Crystal	Space group	Theory	Result
AgCu2La3	#164	DFT-r2SCAN	electric field gradient (EFG) V_zz at silver nuclei -1.00 ×10²¹ V/m²; asymmetry parameter of the electric field gradient at Ag 0.00
VCrZnO4	#74	r2SCAN+U	c-axis hole mass m_h,c 1.6 m_e; hole effective mass along a 4.7 m_e; m*_h,b 5.5 m_e